DFT results

* one Sn atom inserted into a silicon-rich a-SiN:H network containing 13% hydrogen, Fermi level at mid-gap: HSE06 on r2SCAN geometries (remark: not checked against measurements; the glass is a bond-switching model; no lower charge was tried) ground-state charge state 0.00 e
* 2H-AlN, substitutional lithium on the aluminum site complexed with substitutional titanium on the aluminum site, charge 0, spin 1/2, about Cs symmetry, nucleus: N with 3 Al at 1.89 Å and 1 Li at 2.34 Å, with the most spin: r2SCAN on HSE06 geometries ¹⁴N quadrupole coupling constant e²qQ/h 4.98 MHz, atomic spin population (Voronoi partitioning) 0.683 electrons
* monoclinic ZrO2 (space group P21/c), Cl on O's site next to Sc on Zr's site, in its lowest form at each charge: HSE (remark: not checked against measurements) relaxation volume for q = +2, E$_F$ at the VBM 6.8 Å3, ΔV$_{rel}$ (q = +2, E$_F$ = E$_C$) 5.7 Å3, dE_f/dε_∥ ((001) biaxial strain, tension positive, charge state +2, E$_F$ = E$_{VBM}$) -105 meV/%, ∂E$_{form}$/∂ε for [100] uniaxial loading with free lateral relaxation, tensile strain positive, charge +2, Fermi energy at the VBM -7 meV/%
* SiH(SiH$_3$)$_2$-SiH$_3$ silicon model cluster at the second transition state of aqueous H$_2$O$_2$ oxidation of its Si-Si bond, 2 further explicit waters, etchant at 1 mol/L, multistep oxidation; at this point: Si-O forms, Si-Si breaks, O-O breaks and H transfer: ωB97M-V/SMD//B3LYP-D4 Wiberg bond order (WBO) of the silicon–silicon bond to the leaving group 0.75, q$_{IAO}$(central Si) -0.01 e, leaving-silicon IAO charge 0.67 e, Wiberg index of the developing Si···O bond 0.14
* elementary step MoF$_6$* → MoF$_5$* + F* on Mo$_3$Si(110) (Si termination) with CH$_3$ pre-adsorbed at 5.9 per nm², 1.35 nm² cell: RPBE//rev-vdW-DF2 (remark: the layer rearranges into a higher form than its reference, and a lower one may exist; DFT didn't follow the whole path) activation energy from the adsorbed reactant 1.11 eV, transition-state destabilization relative to the clean surface, both energies referenced to the gas (positive = less stable) 1.43 eV
* tantalum nitride (TaN) (space group P-6m2), vacancy-mediated migration of iridium, on N's site, paired with a vacancy of N: optB86b-vdW on r2SCAN geometries (remark: not checked against measurements; activation energies built on it missed their lab check) barrier to migration parallel to the (001) plane 3.74 eV, upper bound on the 3D migration barrier 4.28 eV, maximum saddle-point energy of the dopant-moving jumps, with the lowest dopant–vacancy pair as zero 3.74 eV
* Ru(0001) with 0.25 ML of O in hcp hollows, (2×2), band of the antisymmetric C-H stretch of CH3 bonded to Pt (4 modes per cell) at the reacting site after the step Pt(MeCp)Me3 → Pt(MeCp)Me2* + Me*, 1.0 nm² cell: GGA-PBEsol (remark: such values missed their lab check in r2SCAN+rVV10; the product may have lower forms) intensity-weighted band center in the harmonic approximation 3013 cm^-1
* reaction Ti(CH3NCH2)(N(CH3)2)2(Cp)* → Ti(N(CH3)2)2(Cp)* + CH3NCH2* on Si/Ti-terminated C54-TiSi2(131) (axes a < b < c): rev-vdW-DF2 (remark: this method puts whole depositions too far uphill; a bond is so stretched that an adsorbate may be little more than its pieces) energy of reaction with all species adsorbed separately -1.74 eV
* hexagonal La$_2$O$_3$, substitutional copper on the lanthanum site, charge +1, spin 1/2, about C1 symmetry, nucleus: La with 7 O at 2.34 to 2.82 Å, 2.73 Å from the atom with the most spin: PBEsol on HSE06 geometries (remark: a lower, rearranged state exists) atomic spin population (Voronoi partitioning) -0.005 electrons
* bare TiN(100), N atom (in C4H13N2Si; bonded to 2 C and Si, and to Ti of the surface) of the adsorbed product of the step SiH(NMe2)3 → SiH(NMe2)2* + NMe2*, coverage 0.86 per nm²: RPBE ΔSCF on r2SCAN+rVV10 geometries (remark: its lab check passed, but had no case like this; the program warned about the relaxation's electronic state; the product may have lower forms; the hole is probably overscreened in this small cell) N 1s BE (vs. E$_F$, one-point calibration to experiment) 399.26 eV, N 1s core-level shift with respect to the substrate line 2.04 eV
* diamond cubic Si (space group Fd-3m), Te on Si's site next to interstitial C, net spin 0 μB at charge +2 and 1 μB at charge +1: r²SCAN (remark: this method missed its lab check) (2+/+) level relative to the valence band maximum 0.09 eV, (2+/+) level's depth below the conduction band minimum 0.68 eV
* one additional Ni atom in an H-free amorphous SiOC network with 9% C, charge 0, mean over cells: r2SCAN+rVV10 on r2SCAN geometries (remark: not checked against measurements; the glass is a bond-switching model) barrier for 10 Å migration out of its deepest site 2.20 eV
* Zn,W-codoped polar orthorhombic Hf$_{0.5}$Zr$_{0.5}$O$_2$ (Pca2₁) with 6.25% Zn and 6.25% W on the cation sites, stress-free, one quasi-random Hf14Zr14Zn2W2O64 cell, uniform polarization reversal through the tetragonal structure: GGA-PBEsol (remark: not checked against measurements) activation barrier for ferroelectric switching 45.0 meV per formula unit, energy of the polarization-reversed state with respect to the starting state, for a fixed dopant arrangement -3.7 meV per formula unit, spontaneous polarisation along c, taken as half the switched charge 52.9 μC cm⁻²
* hydroxylated alpha-phase Al$_2$O$_3$ (0001) with 15.3 × 10¹⁴ bridging OH groups per cm², W atom (in C10H24N3W; bonded to 3 N, and to 3 O of the surface) of the adsorbed product of the step O-H* + W(NtBu)2(NMe2)2 → O-W(NtBu)2(NMe2)* + HNMe2, coverage 0.73 per nm²: r2SCAN ΔSCF on r2SCAN+rVV10 geometries (remark: its lab check passed, but had no case like this; its calibration, in a metal, may not carry over; the product may have lower forms; less sure for a transition metal in a compound) W 4f7/2 BE (vs. E$_{vac}$ of the adsorbate-free surface, one-point calibration to experiment) 37.16 eV
* amorphous In-Ga mixed oxide with a molar In-to-Ga ratio of 1:2, O atom (neighbours Ga at 1.94 Å (which has 6 O), In at 2.19 Å (5 O), In at 2.22 Å (6 O), In at 2.27 Å (6 O); 2.46 Å from the defect) at interstitial H (charge -1; as H on metal; nearest metals In at 1.7 Å, In at 2.3 Å, Ga at 3.0 Å, In at 3.1 Å and Ga at 3.1 Å): r²SCAN (remark: not checked against measurements; a learned potential made the glass; usually not the lowest form at this charge; without the cell's charged background, about 0.2 eV higher per unit of positive charge; with the core hole its sign may differ) O 1s BE shift (initial state only) vs. mean O BE of the defect-free film -0.51 eV, ΔE$_B$(O 1s, initial state) with respect to the same site in the defect-free cell -0.43 eV
* zircon-type O$_4$SiZr, substitutional fluorine on the oxygen site complexed with substitutional phosphorus on the silicon site, charge +1, spin 1/2, about Cs symmetry, nucleus: Zr with 7 O at 2.11 to 2.27 Å and 1 F at 2.23 Å, 3.53 Å from the atom with the most spin: PBEsol on HSE06 geometries (remark: this charge is never the stable one; the isotropic part lacks core polarization) axial hyperfine parameter b of ⁹¹Zr (defined by A∥ = a + 2b) -2.23 MHz
* near-interface As_Si defect on a Si DB site (three N neighbors) in the SiO$_2$/Si$_3$N$_4$ stack, 6.8 Å into the amorphous Si3N4 from interface 1: HSE (remark: one site in one model) total spin magnetisation in charge state -1 1 Bohr magnetons, shortest bond length of the As atom, to N, charge state -1 1.905 Å, IAO charge of the As atom, charge state -1 0.66 e, largest atomic Hirshfeld spin population, on As, charge state -1 0.55 Bohr magnetons
* one Si atom on free-standing graphene with a 21.8° tilt boundary of pentagons and heptagons, at the transition state for passing through: r2SCAN+rVV10 (remark: bonds of the sheet break open) absolute height relative to the sheet midplane 0.61 Å, partial charge on Si (Bader) 2.73 e, local moment of Si in the PAW sphere 0.00 Bohr magnetons, shortest distance between the guest Si and the C atoms of the sheet 1.79 Å, maximum atomic displacement in the sheet 1.70 Å, strain energy of the sheet 12.01 eV
* single-atom Zn on monolayer h-BN: rev-vdW-DF2 (remark: the same calculation in r2SCAN+rVV10 missed its lab check on metal adatoms) energy change on adsorbing an isolated atom on the surface (negative if bound) -0.122 eV
* amorphous InGaZnO4 of low density (4.75 g/cm³), O atom (bonded to 1 In and 2 Zn; 2.04 Å from the defect) at an O vacancy (charge +2; the missing O was bonded to 1 In and 3 Zn; nearest metals Zn at 2.0 Å, Zn at 2.5 Å, In at 2.5 Å, Zn at 2.9 Å and Zn at 3.2 Å): HSE06 on r2SCAN geometries (remark: such values missed their lab check; a learned potential made the glass) ¹⁷O quadrupolar coupling constant C_Q 5.15 MHz
* bare iridium (111) substrate, band of the antisymmetric Co-C stretch of CH bonded to two C and Co (2 modes per cell) at the reacting site after the step CoCp(CO)2 → Co(C5H5)(CO)* + CO*, 1.0 nm² cell: r2SCAN+rVV10 (remark: such values missed their lab check in r2SCAN+rVV10; the product may have lower forms) intensity-weighted band center in the harmonic approximation 359 cm^-1, harmonic frequency of the deuterated isotopologue (D replacing H) 340 cm^-1
* amorphous In-Zn mixed oxide with a molar In-to-Zn ratio of 1:2, Zn atom (bonded to 4 O; 3.91 Å from the defect) at an O vacancy (charge +2; the missing O was bonded to 1 In and 3 Zn; nearest metals Zn at 2.5 Å, In at 2.8 Å, Zn at 2.9 Å, Zn at 3.0 Å and Zn at 3.1 Å): LAK on r2SCAN geometries (remark: such values missed their lab check; a learned potential made the glass) zinc-67 quadrupolar coupling C_Q 26.3 MHz
* interfacial Si vacancy (V_Si) at SiO$_2$/Si(001), model 3, 3.4 Å into the Si from interface 1, at a site bonded to 4 Si, Fermi level at the VBM of Si, against Si: HISS (remark: one site in one model; includes a wider rearrangement of the stack; not checked against measurements) defect formation energy in charge state -1 5.10 eV, defect formation energy in charge state -2 6.73 eV
* In-Ga-Zn oxide (amorphous, 2:1:2 metal atomic ratio), O atom (bonded to 3 In and 1 Zn; 3.72 Å from the defect) at an O vacancy holding one H (charge -1; as H on metal; the missing O was bonded to 2 In and 2 Zn; nearest metals In at 2.0 Å, Zn at 2.0 Å, In at 2.1 Å, Zn at 2.3 Å and Ga at 3.4 Å): LAK on r2SCAN geometries (remark: such values missed their lab check; a learned potential made the glass; it may ionize in a larger cell; metals trap two of the electrons, and in HSE06 such forms are almost never as stable as charge +1) ¹⁷O quadrupolar coupling constant C_Q 2.30 MHz
* substitutional Rh at the Co site 4.3 Å below the Co/Si-terminated CoSi(100) surface: rev-vdW-DF2 (remark: this method missed its lab check on pure metals; the clean slab may be magnetic) substitution energy of Rh for Co relative to solid Rh and ferromagnetic bulk Co -0.04 eV
* reactant complex of the gas-phase ligand exchange Pt(CH3)3Cp + AlCl3 → Pt(CH3)3Cl + AlCpCl2, singlet: PBE0-D3(BJ)//ωB97X-D3(BJ) (remark: not checked against measurements) H(298 K) − ΣH(free reactants, 298 K) -71.8 kJ mol⁻¹
* amorphous Ga-Zn mixed oxide with a molar Ga-to-Zn ratio of 1:5, O atom (neighbours Ga at 1.91 Å (which has 5 O), Zn at 1.93 Å (4 O), Zn at 2.05 Å (4 O), Zn at 2.08 Å (4 O); 2.76 Å from the defect) at interstitial H (charge -1; as H on metal; nearest metals Zn at 1.6 Å, Ga at 2.6 Å, Zn at 2.7 Å, Zn at 3.0 Å and Ga at 3.0 Å): r2SCAN ΔSCF (remark: not checked against measurements; a learned potential made the glass; usually not the lowest form at this charge; includes a lasting rearrangement of the glass; without the cell's charged background, about 0.2 eV higher per unit of positive charge) O 1s binding energy relative to the average for oxygen in the defect-free film 0.19 eV
* surface obtained by adding 9.1 H atoms per nm² to bare Cu(111), recoil ejection of Cu from the surface, kick along the outward normal to the Cu atom, which has 9 Cu-Cu and 2 Cu-H bonds to the surface and lies 0.93 Å below the highest atom, 0.66 nm² cell at 0 K: r2SCAN molecular dynamics (remark: not checked against measurements) estimated residual outward kinetic energy of Cu after escape, for a recoil energy of 5.27 eV 0.05 eV, estimated residual outward kinetic energy of Cu after escape, for a recoil energy of 5.56 eV 0.29 eV, estimated residual outward kinetic energy of Cu after escape, for a recoil energy of 5.925 eV 0.57 eV, outward translational energy of desorbed CuH (estimated, 7.286 eV recoil) 1.77 eV
* N-vacancy–2H complex near the interface of a Si$_3$N$_4$ overlayer on Si(001), 0.3 Å into the amorphous Si3N4 from interface 1: HISS (remark: one site in one model; a nearby site is lower; a lower state of another sort isn't counted; not checked against measurements) binding energy of 2 H relative to free atoms (positive = bound), in charge state +1 before and after 8.74 eV, binding energy relative to 2 free H atoms (positive if bound), Fermi level at the VBM of Si 8.74 eV
* InN (space group P6_3mc) doped with 4.5×10²⁰ cm⁻³ of Te replacing 1.39% of the N atoms, periodic array of neutral dopants, at the undoped r2SCAN lattice, no spin-orbit coupling: LAK on r2SCAN geometries (remark: the same calculation in HSE06 missed its lab check) BM shift (undoped host, RBA, same electron density n) 1.280 eV, m*$_e$,opt of the undoped host in the RBA at matched carrier density 0.325 mₑ, bare plasma frequency ω$_p$ of the pristine host under rigid-band n-type doping to the same carrier density 1.37 eV
* β-Ga$_2$O$_3$, substitutional iridium on the gallium site, charge +1, spin 1/2, on the Ga site with 6 O at a mean 2.00 Å, about Cs symmetry, nucleus: Ga with 6 O at 1.91 to 2.14 Å, 3.13 Å from the atom with the most spin, mean of 2 alike: DD-PBE0 on HSE06 geometries (remark: the isotropic part lacks core polarization) ⁶⁹Ga isotropic hyperfine coupling 21.4 MHz, ⁶⁹Ga anisotropic hyperfine parameter b (A∥ = a + 2b) 1.23 MHz
* single Mo adatom at an A step (with a square microfacet) of Au(111): transition-state theory on PBEsol with r2SCAN+rVV10's prefactor (remark: the same calculation in r2SCAN+rVV10 missed its lab check on barriers; the adatom is metastable, as it's lower once it enters or rearranges the surface) hop frequency per pathway along the bottom of the step at 25 °C 44 s⁻¹, hop frequency per pathway along the bottom of the step at 100 °C 6800 s⁻¹, hop frequency per pathway along the bottom of the step at 250 °C 2.1e+06 s⁻¹, hop frequency per pathway along the bottom of the step at 400 °C 5.2e+07 s⁻¹